DFT results

SiHF3 adsorbed on Mo(321) by detailed balance with unit sticking on optB88-vdW//rev-vdW-DF2 (remark: the same calculation in rev-vdW-DF2 missed its lab check on binding energies; some starts fell apart, so it may be short-lived) => log10(k$_{des}$/s⁻¹) at 200 °C 11.4, log10(k$_{des}$/s⁻¹) at 300 °C 12.0, log10(k$_{des}$/s⁻¹) at 400 °C 12.4
Ru(10$\bar{1}$5) with adsorbed CH$_{3}$CH$_{2}$CH$_{2}$CH$_{3}$ by detailed balance with unit sticking on r2SCAN+rVV10//rev-vdW-DF2 (remark: the same calculation in rev-vdW-DF2 missed its lab check on binding energies) => log10(k$_{des}$/s⁻¹) at 200 °C 4.9, log10(k$_{des}$/s⁻¹) at 300 °C 6.8, log10(k$_{des}$/s⁻¹) at 400 °C 8.2
EtCpH adsorbed on Si-terminated CoSi2(111), EtCpH: 1-ethylcyclopentadiene by detailed balance with unit sticking on r2SCAN+rVV10//rev-vdW-DF2 (remark: the same calculation in rev-vdW-DF2 missed its lab check on binding energies) => log10(k$_{des}$/s⁻¹) at 200 °C 4.3, log10(k$_{des}$/s⁻¹) at 300 °C 6.9, log10(k$_{des}$/s⁻¹) at 400 °C 8.7
surface-bound NO on silicon-terminated C54-TiSi$_{2}$(111) by detailed balance with unit sticking on RPBE//rev-vdW-DF2 (remark: the same calculation in rev-vdW-DF2 missed its lab check on binding energies) => log10(k$_{des}$/s⁻¹) at 200 °C -0.2, log10(k$_{des}$/s⁻¹) at 300 °C 2.8, log10(k$_{des}$/s⁻¹) at 400 °C 4.9
Ir(111) with adsorbed IrI3 by detailed balance with unit sticking on RPBE//rev-vdW-DF2 (remark: the same calculation in rev-vdW-DF2 missed its lab check on binding energies) => log10(k$_{des}$/s⁻¹) at 200 °C -22.9, log10(k$_{des}$/s⁻¹) at 300 °C -15.6, log10(k$_{des}$/s⁻¹) at 400 °C -10.6
SiBr$_{3}$Cl(ads) on hex. MoSi$_{2}$(10$\bar{1}$1) (Si-term.) by detailed balance with unit sticking on optB88-vdW//rev-vdW-DF2 (remark: the same calculation in rev-vdW-DF2 missed its lab check on binding energies) => log10(k$_{des}$/s⁻¹) at 200 °C 10.7, log10(k$_{des}$/s⁻¹) at 300 °C 11.7, log10(k$_{des}$/s⁻¹) at 400 °C 12.4
Rh(111) with adsorbed AlH$_{2}$F by detailed balance with unit sticking on rev-vdW-DF2 (remark: this method missed its lab check on binding energies; a bond is so stretched that an adsorbate may be little more than its pieces) => log10(k$_{des}$/s⁻¹) at 200 °C -21.0, log10(k$_{des}$/s⁻¹) at 300 °C -14.6, log10(k$_{des}$/s⁻¹) at 400 °C -10.1
MoO$_{2}$Br adsorbed on the Si-terminated Mo$_{3}$Si(110) surface by detailed balance with unit sticking on rev-vdW-DF2 (remark: this method missed its lab check on binding energies) => log10(k$_{des}$/s⁻¹) at 200 °C -27.2, log10(k$_{des}$/s⁻¹) at 300 °C -19.1, log10(k$_{des}$/s⁻¹) at 400 °C -13.5
HI adsorbed at the Al-terminated γ-TiAl(110) surface by detailed balance with unit sticking on rev-vdW-DF2 (remark: this method missed its lab check on binding energies) => log10(k$_{des}$/s⁻¹) at 200 °C 11.8, log10(k$_{des}$/s⁻¹) at 300 °C 12.2, log10(k$_{des}$/s⁻¹) at 400 °C 12.4
SiH3CH3 adsorbed on Si-terminated PtSi(011) (axes b < a < c) by detailed balance with unit sticking on r2SCAN+rVV10//rev-vdW-DF2 (remark: the same calculation in rev-vdW-DF2 missed its lab check on binding energies) => log10(k$_{des}$/s⁻¹) at 200 °C 11.7, log10(k$_{des}$/s⁻¹) at 300 °C 12.2, log10(k$_{des}$/s⁻¹) at 400 °C 12.4
Al(CH$_{3}$)$_{2}$F adsorbed on the Al-terminated Al$_{3}$Ti(110) surface by detailed balance with unit sticking on optB88-vdW//rev-vdW-DF2 (remark: the same calculation in rev-vdW-DF2 missed its lab check on binding energies; some starts fell apart, so it may be short-lived) => log10(k$_{des}$/s⁻¹) at 200 °C 4.1, log10(k$_{des}$/s⁻¹) at 300 °C 6.4, log10(k$_{des}$/s⁻¹) at 400 °C 8.0
CH$_{3}$CH(CH$_{3}$)NCCH$_{2}$ adsorbed on the Ni/Si-terminated NiSi(111) surface by detailed balance with unit sticking on RPBE//rev-vdW-DF2 (remark: the same calculation in rev-vdW-DF2 missed its lab check on binding energies) => log10(k$_{des}$/s⁻¹) at 200 °C 6.7, log10(k$_{des}$/s⁻¹) at 300 °C 8.9, log10(k$_{des}$/s⁻¹) at 400 °C 10.5